Calculated properties

## CuAgCdSnS₂Se₂ in P1
PET-OMat-S (machine-learned potential) results
heat of formation: -0.37 eV/atom

## SrSn2Te3 in P-3m1
HSE06 results
heat of formation: -0.79 eV/atom

## NbTaB₂ in Pmc2₁
r²SCAN+SOC results
heat of formation: -0.87 eV/atom

## RhCu₂Al₄ in Cmmm
PBEsol results
heat of formation: -0.50 eV/atom

## Pb₄SeTe₃ in Pmmm
PBEsol results
heat of formation: -0.40 eV/atom

## Ca₂MoInN in P4/mmm
HSE06 results
heat of formation: -0.34 eV/atom

## TaCuGe in P63/mmc
r²SCAN results
heat of formation: 0.00 eV/atom

## 3R β-CuCNS in R3m
SCAN results
remark: doubtful: it includes the strain energy of another functional's geometry
heat of formation: 0.09 eV/atom

## LiScIrP in F-43m
vdW-DF3-opt1 results
heat of formation: -0.81 eV/atom

## BiAsSe₃ in R3m
r²SCAN+D3(BJ) results
heat of formation: -0.23 eV/atom

## Na₄AlInI₆ in C2/m
AM05 results
heat of formation: -0.93 eV/atom

## W₈Hg in I4/mmm
r²SCAN+SOC results
heat of formation: 0.30 eV/atom